| crystal | symmetry | system | method | remark | result | experiment |
|---|---|---|---|---|---|---|
| Mg2Si | Pnma | (001) surface plane, 16.0 Å film | HISS | - | calculated band gap 0.00 eV | bulk Mg2Si (antifluorite, Fm-3m): band gap = 0.77 eV (0 K, indirect) |
| BaCaPb | P4/nmm | (101) surface plane, 17.8 Å film | r²SCAN+rVV10 | - | surface energy 0.94 J/m2 | - |
| HgZn2S3 | Fdd2 | (010) surface, 17.6 Å film | PBEsol+D3(BJ) | doubtful: it includes the strain energy of another functional's geometry | surface energy 0.62 J/m2 | - |
| CsBeBr3 | R3m | neutral Br-site vacancy (V_Br), 35-atom cell, from the pure elements | DFT-HSE06 | doubtful: it includes the strain energy of another functional's geometry | formation energy 3.68 eV | - |